With r2SCAN, we obtain for the neutral As_In defect (site 2 of 2) in Al1 As6 Ga3 In2 [P1] (24 atoms per supercell, pure elements as reference) a defect formation energy of 1.94 eV.
Calculations on the neutral Al_Ga defect (site 1 of 5) in Al1 Ga5 N6 [Cm] (36 atoms per supercell, pure elements as reference) with PBEsol yield a defect formation energy of -1.74 eV.
With optB88-vdW, we obtain for the neutral V_Te defect (next to 3 W) in ordered W₀.₅Mo₀.₅Te₂ [P6̄m2] (24 atoms per supercell, pure elements as reference) (remark: doubtful: it includes the strain energy of another functional's geometry) a defect formation energy of 2.37 eV.
Calculations on the neutral V_C defect in Be1 C1 Te1 Ti1 [R3m] (28 atoms per supercell, pure elements as reference) with RPBE (remark: doubtful: it includes the strain energy of another functional's geometry) yield a defect formation energy of -1.83 eV.
With PBE, we obtain for the neutral V_Pt defect in Pt2 Si3 [P6₃/mmc] (Pt-rich case, periodic cell with 40 atoms) (remark: doubtful) a defect formation energy of 2.46 eV.
Calculations on a neutral O vacancy (site 1 of 5) in MgZn7O8 [Amm2] (32-atom cell, from the pure elements) with MACE-MPA-0 (machine-learned potential) yield a defect formation energy of 4.29 eV.
With PET-OMat-S (machine-learned potential), we obtain for a neutral As vacancy (site 2 of 5) in In2Al4NAs5 [P3m1] (36-atom cell, from the pure elements) a defect formation energy of 3.45 eV.
Calculations on the neutral Si_C defect (site 8 of 8) in C4 Mo1 Si3 [Cm] (32 atoms per supercell, pure elements as reference) with r2SCAN (remark: doubtful: it includes the strain energy of another functional's geometry) yield a defect formation energy of 3.32 eV.
Calculations on the neutral Hᵢ defect in Mn1 Se2 [Pa3̄] (Se-rich case, periodic cell with 24 atoms) with PBEsol (remark: not the ground state) yield a defect formation energy of 0.31 eV.
With LDA, we obtain for the neutral Wᵢ defect in S4 W1 Zr1 [P6̄m2] (24 atoms per supercell, pure elements as reference) (remark: doubtful: it includes the strain energy of another functional's geometry) a defect formation energy of -0.03 eV.
Calculations on the neutral V_Zr defect (site 4 of 4) in ordered Hf₀.₁₂₅Zr₀.₈₇₅N [C2/m] (32 atoms per supercell, pure elements as reference) with r2SCAN (remark: doubtful) yield a defect formation energy of 2.29 eV.
Calculations on the neutral Sn_Te defect in Cd1 Se1 Sn1 Te1 [R3m] (28 atoms per supercell, pure elements as reference) with r2SCAN+SOC (remark: doubtful: it includes the strain energy of another functional's geometry) yield a defect formation energy of 1.47 eV.
With PET-OMat-S (machine-learned potential), we obtain for the neutral As_Al defect (site 2 of 3) in ordered Ga₀.₄Al₀.₆As₀.₂Sb₀.₈ [Cm] (30 atoms per supercell, pure elements as reference) a defect formation energy of 1.39 eV.
With PET-OMat-S (machine-learned potential), we obtain for the neutral V_N defect (site 6 of 8) in Ge2 N4 Si1 [Pm] (28 atoms per supercell, pure elements as reference) a defect formation energy of 2.34 eV.
With LDA, we obtain for the neutral V_C defect in C1 Ge1 Si2 [R3m] (28 atoms per supercell, pure elements as reference) a defect formation energy of -1.48 eV.
Calculations on the neutral V_Se defect (site 1 of 4) in Mo2 Se8 Ta1 W1 [Pmm2] (24 atoms per supercell, pure elements as reference) with rVV10 (remark: doubtful: it includes the strain energy of another functional's geometry) yield a defect formation energy of 2.60 eV.